Ba(OH)F [Imm2] was studied in r²SCAN+rVV10, where its lowest optical vibration at Γ equals 119 cm⁻¹, its highest vibration at Γ, with the longitudinal shift equals 3620 cm⁻¹ and its mean frequency of the polar vibrations equals 141 cm⁻¹. Within r²SCAN+rVV10, CsGaTe$_{2}$ [I4/mcm] is found to have a lowest optical vibration at Γ of 44 cm⁻¹ and a highest vibration at Γ, with the longitudinal shift of 225 cm⁻¹. Within r²SCAN+rVV10, anti-K2NiF4-type Sr$_{4}$Sb$_{2}$O is found to have a lowest optical vibration at Γ of 10 cm⁻¹, a highest vibration at Γ, with the longitudinal shift of 348 cm⁻¹ and a mean frequency of the polar vibrations of 10 cm⁻¹. Within r²SCAN+D4, Hg$_{2}$SCN [P$\bar{1}$] is found to have a lowest optical vibration at Γ of 23 cm⁻¹ and a highest vibration at Γ, with the longitudinal shift of 2153 cm⁻¹. Within r²SCAN+D4, LaBi$_{2}$O$_{4}$I [P4/mmm] is found to have a lowest optical vibration at Γ of 52 cm⁻¹, a highest vibration at Γ, with the longitudinal shift of 511 cm⁻¹ and a least principal static permittivity of 15.49. Within r²SCAN+rVV10, Li$_{2}$BeF$_{4}$ (FLiBe) [Pnma] is found to have a lowest optical vibration at Γ of 32 cm⁻¹ and a highest vibration at Γ, with the longitudinal shift of 931 cm⁻¹. Within r²SCAN+rVV10, Tl4(IO3)I3 [Cm] is found to have a lowest optical vibration at Γ of -13 cm⁻¹ and a highest vibration at Γ, with the longitudinal shift of 770 cm⁻¹. Tl$_{2}$ZnTe$_{2}$ [Ibam] was studied in r²SCAN+rVV10, where its lowest optical vibration at Γ equals 31 cm⁻¹ and its highest vibration at Γ, with the longitudinal shift equals 183 cm⁻¹. TlLuTe$_{2}$ [R$\bar{3}$m] was studied in r²SCAN+rVV10, where its lowest optical vibration at Γ equals 43 cm⁻¹, its highest vibration at Γ, with the longitudinal shift equals 160 cm⁻¹ and its mean frequency of the polar vibrations equals 70 cm⁻¹. HfSe$_{2}$I$_{2}$ [C2/m] was studied in r²SCAN+rVV10, where its lowest optical vibration at Γ equals 47 cm⁻¹ and its highest vibration at Γ, with the longitudinal shift equals 315 cm⁻¹. Within r²SCAN+rVV10, defect chalcopyrite mercury gallium selenide [I$\bar{4}$] is found to have a lowest optical vibration at Γ of 49 cm⁻¹ and a highest vibration at Γ, with the longitudinal shift of 274 cm⁻¹. Within r²SCAN+rVV10, tetragonal bismuth oxybromide is found to have a lowest optical vibration at Γ of 62 cm⁻¹, a highest vibration at Γ, with the longitudinal shift of 526 cm⁻¹ and a mean frequency of the polar vibrations of 68 cm⁻¹. Within r²SCAN+rVV10, Cs2Bi2ZnS5 [Pnma] is found to have a lowest optical vibration at Γ of 20 cm⁻¹, a highest vibration at Γ, with the longitudinal shift of 300 cm⁻¹ and a mean frequency of the polar vibrations of 69 cm⁻¹. PbS [Pnma] was studied in r²SCAN+rVV10, where its lowest optical vibration at Γ equals 14 cm⁻¹, its highest vibration at Γ, with the longitudinal shift equals 262 cm⁻¹ and its mean frequency of the polar vibrations equals 105 cm⁻¹. Within r²SCAN+rVV10, Sb$_{2}$S$_{3}$ (antimony trisulfide) [Pnma] is found to have a lowest optical vibration at Γ of 18 cm⁻¹, a highest vibration at Γ, with the longitudinal shift of 350 cm⁻¹ and a mean frequency of the polar vibrations of 55 cm⁻¹. Within r²SCAN+D4, Bi$_{2}$ZnO$_{3}$Cl$_{2}$ [Pnma] is found to have a lowest optical vibration at Γ of -45 cm⁻¹ and a highest vibration at Γ, with the longitudinal shift of 736 cm⁻¹.